DFT results

CuZnCr₄Se₈ in F-43m | DFT (r2SCAN) | dNN(Cu–Se): 2.40 Å | dNN(Zn–Se): 2.43 Å | dNN(Cr–Se): 2.52 Å
KBPO₄F in Cc, temperature: 600 K | DFT (r2SCAN) | lattice thermal conductivity: 1.8 W/(m·K) | monoisotopic lattice thermal conductivity: 1.9 W/(m·K) | κL at 100 nm grain size: 1.8 W/(m·K) | lattice thermal diffusivity αL: 0.68 mm²/s | ρc_v: 2.71 MJ/(m³ K) | heat-capacity-weighted phonon–phonon linewidth in per cent of frequency: 5.7
pyrochlore samarium dititanate | DFT (r2SCAN) | dNN(Ti–O): 1.97 Å | dNN(Sm–O): 2.22 Å
BaAgP in P6₃/mmc, temperature: 600 K | r2SCAN+rVV10 | median mean free path of heat-carrying phonons: 10 nm | κ-weighted median phonon speed: 1.9 km/s | median relaxation time τ of the heat carriers: 5.2 ps
trilithium nitride (Li₃N) in P6/mmm, electron transport | r2SCAN + spin-orbit coupling | (S²σ/τ)_max at T = 300 K: 10 ×10¹⁰ W/(m K² s) | (S²σ/τ)_max at T = 600 K: 31 ×10¹⁰ W/(m K² s) | (S²σ/τ)_max at T = 900 K: 56 ×10¹⁰ W/(m K² s)
Ag2CdSiTeSe3 in Cm | r2SCAN+rVV10 | dNN(Si–Se): 2.28 Å | dNN(Si–Te): 2.52 Å | dNN(Ag–Se): 2.61 Å | dNN(Cd–Se): 2.68 Å
Al5Sb3Te3 in Pmm2, at 600 K | r2SCAN+rVV10 | cubic anharmonicity of the forces at classical thermal amplitudes as a percentage of the harmonic term: 25 | percentage contribution of four-phonon processes to the scattering of heat-carrying phonons: 29 | percent of lattice heat conduction due to interband phonon tunneling: 3
BeCdSn₂As₄ in I-42m | r2SCAN+rVV10 | single-axis rms displacement u_rms (Be, 0 K): 0.069 Å | single-axis rms displacement u_rms (Cd, 0 K): 0.044 Å | single-axis rms displacement u_rms (Sn, 0 K): 0.038 Å | single-axis rms displacement u_rms (As, 0 K): 0.042 Å
B₂AsP in I-42d, hole-type charge carriers | r2SCAN + spin-orbit coupling | S (600 K, doping 1e+18 cm⁻³): 582 μV/K | S (600 K, doping 1e+19 cm⁻³): 386 μV/K | S (600 K, doping 1e+20 cm⁻³): 203 μV/K | S (600 K, doping 1e+21 cm⁻³): 68 μV/K
La₂BiNiO₆ in P2₁/c | r2SCAN+U (remark: without LO-TO splitting) | highest phonon wavenumber at q = 0 (without LO–TO splitting): 526 cm⁻¹
aluminium monoselenide (AlSe) in P6₃/mmc, temperature: 300 K | r2SCAN+rVV10 | 50% thermal conductivity accumulation frequency at 100 nm grain size: 85 cm⁻¹ | 90% thermal conductivity accumulation frequency at 100 nm grain size: 121 cm⁻¹
Mg₁₄NiMnO₁₆ in Pmmm | r2SCAN+U | specific isochoric heat capacity cv at T = 298 K: 0.841 J g⁻¹ K⁻¹
zinc monosulfide (ZnS) in P6₃mc, temperature: 600 K | DFT (r2SCAN) | median mean free path of heat-carrying phonons: 120 nm | κ-weighted median phonon speed: 2.5 km/s | median relaxation time τ of the heat carriers: 35 ps
EuZn₂Ge₂ in P4/nmm | DFT (r2SCAN) | mean phonon frequency ⟨ω⟩ for Eu atoms: 80 cm⁻¹ | mean phonon frequency ⟨ω⟩ for Zn atoms: 136 cm⁻¹ | mean phonon frequency ⟨ω⟩ for Ge atoms: 147 cm⁻¹
InAl3Te4 in P63mc, at 600 K | r2SCAN+rVV10 | median mean free path of heat-carrying phonons: 32 nm | κ-weighted median phonon speed: 1.6 km/s | median relaxation time τ of the heat carriers: 15 ps
Bi2Ge2Te5 in R3m, at 300 K | r2SCAN+rVV10 | median mean free path of heat-carrying phonons: 14 nm | κ-weighted median phonon speed: 1.1 km/s | median relaxation time τ of the heat carriers: 13 ps
barium vanadium trisulfide (BaVS₃) in Cc | DFT (r2SCAN) | dNN(V–S): 2.14 Å | dNN(Ba–S): 3.23 Å
zinc-blende ZnTe, electron transport | HSE06 + spin-orbit coupling | S (900 K, doping 1e+18 cm⁻³): -418 μV/K | S (900 K, doping 1e+19 cm⁻³): -246 μV/K | S (900 K, doping 1e+20 cm⁻³): -178 μV/K
ThRh₂ in P6₃/mmc | DFT (r2SCAN) | mean phonon frequency ⟨ω⟩ for Th atoms: 92 cm⁻¹ | mean phonon frequency ⟨ω⟩ for Rh atoms: 105 cm⁻¹
Ta₄Co₄Si₇ in I4/mmm | DFT (r2SCAN) | unsigned on-site spin magnetic moment (Co, w/ SOC): 0.15 μ_B
Ag₂CdSiS₄ in I-42m | DFT (r2SCAN) | atomic volume: 22.3 Å3/atom
Cu₂CdSiTe₂Se₂ in Fmm2 | r2SCAN+rVV10 | rms displacement u_rms of Si along [100] at T = 298 K: 0.102 Å | root mean square displacement (RMSD) of Si along the crystallographic b axis at 298 K: 0.098 Å | rms displacement of Si along c at 298 K: 0.099 Å | rms displacement u_rms of Te along [100] at T = 298 K: 0.115 Å | root mean square displacement (RMSD) of Te along the crystallographic b axis at 298 K: 0.103 Å | rms displacement of Te along c at 298 K: 0.109 Å
YGaO3 in C2/c, at 300 K | DFT (r2SCAN) | cubic anharmonicity of the forces at classical thermal amplitudes as a percentage of the harmonic term: 16 | percentage contribution of four-phonon processes to the scattering of heat-carrying phonons: 6 | percent of lattice heat conduction due to interband phonon tunneling: 7
NiAs-type cobalt monoantimonide | DFT (r2SCAN) | max. phonon frequency: 271 cm⁻¹ | first moment of the normalized phonon density of states: 163 cm⁻¹ | ΘD from the first moment of the phonon DOS: 313 K | width of the largest phonon bandgap: 0 cm⁻¹ | ZPVE: 30.3 meV atom⁻¹ | specific isochoric heat capacity cv at T = 298 K: 0.261 J g⁻¹ K⁻¹